First-principles data

amorphous indium gallium oxide with an atomic In:Ga ratio of 2:1, Ga atom (with a share of the trapped electrons; neighbours O at 1.90, 1.97 and 2.02 Å; nearest metal In at 3.17 Å; 1.74 Å from the defect) at an O vacancy (charge 0; the missing O was bonded to 1 In and 2 Ga; nearest metals Ga at 1.7 Å, Ga at 2.0 Å, In at 2.4 Å, In at 2.9 Å and Ga at 3.7 Å); r2SCAN meta-GGA (remark: a learned potential made the glass; it may ionize in a larger cell); gain of s electrons in the atom's sphere (relative to the same atom without the defect): 0.14
amorphous indium zinc oxide with an atomic In:Zn ratio of 1:1, In atom (with a share of the trapped electrons; neighbours O at 2.07, 2.10 and 2.19 Å; nearest metal In at 2.92 Å; 1.41 Å from the defect) at an O vacancy (charge 0; the missing O was bonded to 4 In; nearest metals In at 1.4 Å, In at 2.0 Å, In at 2.4 Å, In at 2.5 Å and Zn at 3.3 Å); r2SCAN meta-GGA (remark: a learned potential made the glass); gain of s electrons in the atom's sphere (relative to the same atom without the defect): 0.13
amorphous gallium zinc oxide with an atomic Ga:Zn ratio of 1:2, Ga atom (with a share of the trapped electrons; neighbours O at 1.83, 1.85 and 1.88 Å; nearest metal Zn at 2.70 Å; 1.62 Å from the defect) at an O vacancy (charge 0; the missing O was bonded to 1 Ga and 2 Zn; nearest metals Zn at 1.6 Å, Zn at 1.6 Å, Ga at 1.6 Å, Zn at 3.3 Å and Zn at 3.4 Å); r2SCAN meta-GGA (remark: a learned potential made the glass); gain of s electrons in the atom's sphere (relative to the same atom without the defect): 0.05
a-InGaZnO (In:Ga:Zn = 3:2:1), Ga atom (with a share of the trapped electrons; neighbours O at 1.86, 1.93 and 2.14 Å; nearest metal Zn at 2.33 Å; 1.82 Å from the defect) at an O vacancy holding one H (charge -1; as H on metal; the missing O was bonded to 1 In, 1 Ga and 2 Zn; nearest metals Ga at 1.8 Å, Zn at 1.8 Å, In at 2.4 Å, Zn at 2.4 Å and Ga at 2.6 Å); r2SCAN meta-GGA (remark: a learned potential made the glass; it may ionize in a larger cell; metals trap two of the electrons, and in HSE06 such forms are almost never as stable as charge +1); gain of s electrons in the atom's sphere (relative to the same atom without the defect): 0.16
amorphous In-Ga-Zn oxide (In:Ga:Zn = 2:3:1), In atom (with a share of the trapped electrons; neighbours O at 2.18, 2.25, 2.25, 2.37 and 2.42 Å; nearest metal Ga at 2.65 Å; 5.7 Å from the defect) at interstitial H (charge -1; as a hydroxyl; nearest metals Ga at 2.3 Å, Ga at 2.4 Å, In at 2.7 Å, In at 2.8 Å and In at 3.0 Å); r2SCAN meta-GGA (remark: a learned potential made the glass; metals trap two of the electrons, and in HSE06 such forms are almost never as stable as charge +1; includes a lasting rearrangement of the glass); gain of s electrons in the atom's sphere (relative to the same atom without the defect): 0.10
a-InGaZnO (In:Ga:Zn = 3:1:1), In atom (with a share of the trapped electrons; neighbours O at 2.16, 2.17, 2.30 and 2.36 Å; nearest metal Ga at 2.66 Å; 4.73 Å from the defect) at an O vacancy holding one H (charge -1; as H on metal; the missing O was bonded to 2 In and 1 Ga; nearest metals In at 2.0 Å, Ga at 2.2 Å, In at 2.3 Å, In at 3.4 Å and Ga at 3.6 Å); r2SCAN meta-GGA (remark: a learned potential made the glass; metals trap two of the electrons, and in HSE06 such forms are almost never as stable as charge +1); gain of s electrons in the atom's sphere (relative to the same atom without the defect): 0.16
amorphous gallium zinc oxide with an atomic Ga:Zn ratio of 1:1, Ga atom (with a share of the trapped electrons; neighbours O at 1.83, 1.91 and 1.97 Å; nearest metal Zn at 2.34 Å; 4.07 Å from the defect) at interstitial H (charge -1; as a hydroxyl; nearest metals Zn at 2.2 Å, Zn at 2.3 Å, Zn at 2.4 Å, Zn at 2.5 Å and Zn at 2.8 Å); r2SCAN meta-GGA (remark: a learned potential made the glass; metals trap two of the electrons; includes a lasting rearrangement of the glass); gain of s electrons in the atom's sphere (relative to the same atom without the defect): 0.13
amorphous indium zinc oxide with an atomic In:Zn ratio of 5:1, In atom (with a share of the trapped electrons; neighbours O at 2.10, 2.17 and 2.23 Å; nearest metal Zn at 2.71 Å; 3.84 Å from the defect) at interstitial H (charge -1; as a hydroxyl; nearest metals Zn at 2.4 Å, Zn at 2.4 Å, Zn at 2.5 Å, In at 2.5 Å and In at 3.1 Å); r2SCAN meta-GGA (remark: a learned potential made the glass; metals trap two of the electrons, and in HSE06 such forms are almost never as stable as charge +1; includes a lasting rearrangement of the glass); gain of s electrons in the atom's sphere (relative to the same atom without the defect): 0.13
a-InGaZnO (In:Ga:Zn = 2:1:1), In atom (with a share of the trapped electrons; neighbours O at 2.11, 2.18, 2.24, 2.33 and 2.38 Å; nearest metal Ga at 2.65 Å; 1.95 Å from the defect) at an O vacancy with one H 2.9 Å away (charge -1; as H on metal; the missing O was bonded to 2 In, 1 Ga and 1 Zn; the metals nearest to the vacant site are Ga at 1.6 Å, In at 1.9 Å, Zn at 2.3 Å, In at 2.3 Å and Zn at 3.0 Å); r2SCAN meta-GGA (remark: a learned potential made the glass; it may ionize in a larger cell; metals trap two of the electrons, and in HSE06 such forms are almost never as stable as charge +1); gain of s electrons in the atom's sphere (relative to the same atom without the defect): 0.09
amorphous In-Zn oxide (In:Zn = 2:1), In atom (with a share of the trapped electrons; neighbours O at 2.08, 2.09, 2.13 and 2.33 Å; nearest metal In at 2.89 Å; 1.95 Å from the defect) at an O vacancy with one H 3.3 Å away (charge -1; as H on metal; the missing O was bonded to 3 In and 1 Zn; the metals nearest to the vacant site are In at 1.8 Å, In at 1.9 Å, In at 2.0 Å, In at 3.4 Å and In at 3.5 Å); r2SCAN meta-GGA (remark: a learned potential made the glass; metals trap two of the electrons, and in HSE06 such forms are almost never as stable as charge +1); gain of s electrons in the atom's sphere (relative to the same atom without the defect): 0.06
amorphous form of Ga2O3, Ga atom (with a share of the trapped electrons; neighbours O at 1.81, 1.85, 1.87 and 1.94 Å; nearest metal Ga at 2.77 Å; 3.61 Å from the defect) at an O vacancy (charge 0; the missing O was bonded to 3 Ga; nearest metals Ga at 2.1 Å, Ga at 2.1 Å, Ga at 2.3 Å, Ga at 3.0 Å and Ga at 3.2 Å); r2SCAN meta-GGA (remark: a learned potential made the glass); gain of s electrons in the atom's sphere (relative to the same atom without the defect): 0.04
a-InGaZnO (In:Ga:Zn = 1:2:1), Zn atom (with a share of the trapped electrons; neighbours O at 1.93, 2.00 and 2.05 Å; nearest metal Zn at 2.53 Å; 3.89 Å from the defect) at interstitial H (charge -1; as a hydroxyl; nearest metals Ga at 2.5 Å, In at 2.7 Å, In at 3.0 Å, Ga at 3.1 Å and Zn at 3.1 Å); r2SCAN meta-GGA (remark: a learned potential made the glass; it may ionize in a larger cell; metals trap two of the electrons, and in HSE06 such forms are almost never as stable as charge +1); gain of s electrons in the atom's sphere (relative to the same atom without the defect): 0.07
a-InGaZnO (In:Ga:Zn = 1:4:1), Ga atom (with a share of the trapped electrons; neighbours O at 1.91, 1.92 and 1.95 Å; nearest metal Zn at 2.41 Å; 1.73 Å from the defect) at an O vacancy holding one H (charge -1; as H on metal; the missing O was bonded to 2 Ga and 1 Zn; nearest metals Zn at 1.6 Å, Ga at 1.7 Å, Ga at 1.9 Å, Ga at 3.2 Å and Ga at 3.2 Å); r2SCAN meta-GGA (remark: a learned potential made the glass; metals trap two of the electrons, and in HSE06 such forms are almost never as stable as charge +1); gain of s electrons in the atom's sphere (relative to the same atom without the defect): 0.16
a-InGaZnO (In:Ga:Zn = 1:1:2), In atom (with a share of the trapped electrons; neighbours O at 2.17, 2.19, 2.25, 2.43 and 2.57 Å; nearest metal Zn at 2.69 Å; 1.89 Å from the defect) at an O vacancy (charge 0; the missing O was bonded to 2 In and 2 Zn; nearest metals Zn at 1.6 Å, In at 1.9 Å, In at 2.4 Å, Zn at 2.6 Å and Ga at 3.3 Å); r2SCAN meta-GGA (remark: a learned potential made the glass); gain of s electrons in the atom's sphere (relative to the same atom without the defect): 0.11
amorphous indium gallium oxide with an atomic In:Ga ratio of 1:2, In atom (with a share of the trapped electrons; neighbours O at 2.13, 2.24, 2.25 and 2.31 Å; nearest metal Ga at 2.78 Å; 2.2 Å from the defect) at an O vacancy (charge 0; the missing O was bonded to 3 Ga; nearest metals Ga at 1.5 Å, In at 2.2 Å, Ga at 2.8 Å, Ga at 2.9 Å and Ga at 3.4 Å); r2SCAN meta-GGA (remark: a learned potential made the glass); gain of s electrons in the atom's sphere (relative to the same atom without the defect): 0.09
a-InGaZnO (In:Ga:Zn = 5:1:6), In atom (with a share of the trapped electrons; neighbours O at 2.10, 2.11, 2.23 and 2.25 Å; nearest metal In at 2.88 Å; 2.35 Å from the defect) at an O vacancy with one H 2.5 Å away (charge -1; as H on metal; the missing O was bonded to 3 In; the metals nearest to the vacant site are In at 1.9 Å, In at 2.2 Å, In at 2.4 Å, In at 2.5 Å and Ga at 3.6 Å); r2SCAN meta-GGA (remark: a learned potential made the glass; it may ionize in a larger cell; metals trap two of the electrons, and in HSE06 such forms are almost never as stable as charge +1; includes a lasting rearrangement of the glass); gain of s electrons in the atom's sphere (relative to the same atom without the defect): 0.07
amorphous gallium zinc oxide with an atomic Ga:Zn ratio of 5:1, Ga atom (with a share of the trapped electrons; neighbours O at 1.86, 1.90 and 1.95 Å; nearest metal Ga at 2.46 Å; 1.48 Å from the defect) at an O vacancy with one H 2.1 Å away (charge -1; as H on metal; the missing O was bonded to 3 Ga; the metals nearest to the vacant site are Ga at 1.5 Å, Ga at 1.7 Å, Ga at 2.5 Å, Ga at 3.5 Å and Zn at 3.5 Å); r2SCAN meta-GGA (remark: a learned potential made the glass; metals trap two of the electrons); gain of s electrons in the atom's sphere (relative to the same atom without the defect): 0.08
amorphous gallium zinc oxide with an atomic Ga:Zn ratio of 2:1, Ga atom (with a share of the trapped electrons; neighbours O at 1.85, 1.88 and 1.97 Å; nearest metal Ga at 2.65 Å; 1.42 Å from the defect) at an O vacancy (charge 0; the missing O was bonded to 2 Ga and 1 Zn; nearest metals Ga at 1.4 Å, Ga at 1.5 Å, Zn at 2.1 Å, Zn at 3.1 Å and Ga at 3.1 Å); r2SCAN meta-GGA (remark: a learned potential made the glass); gain of s electrons in the atom's sphere (relative to the same atom without the defect): 0.07
a-InGaZnO (In:Ga:Zn = 5:1:3), In atom (with a share of the trapped electrons; neighbours O at 2.10, 2.17, 2.21 and 2.33 Å; nearest metal In at 2.90 Å; 1.83 Å from the defect) at an O vacancy with one H 2.5 Å away (charge -1; as H on metal; the missing O was bonded to 3 In and 1 Zn; the metals nearest to the vacant site are In at 1.6 Å, In at 1.8 Å, Zn at 2.7 Å, In at 2.7 Å and In at 3.3 Å); r2SCAN meta-GGA (remark: a learned potential made the glass; metals trap two of the electrons, and in HSE06 such forms are almost never as stable as charge +1); gain of s electrons in the atom's sphere (relative to the same atom without the defect): 0.08
amorphous gallium zinc oxide with an atomic Ga:Zn ratio of 1:5, Zn atom (with a share of the trapped electrons; neighbours O at 1.89 and 2.11 Å; nearest metal Zn at 2.40 Å; 4.18 Å from the defect) at interstitial H (charge -1; as a hydroxyl; nearest metals Zn at 2.3 Å, Zn at 2.3 Å, Ga at 2.4 Å, Zn at 2.4 Å and Zn at 2.6 Å); r2SCAN meta-GGA (remark: a learned potential made the glass; it may ionize in a larger cell; metals trap two of the electrons, and in HSE06 such forms are almost never as stable as charge +1); gain of s electrons in the atom's sphere (relative to the same atom without the defect): 0.13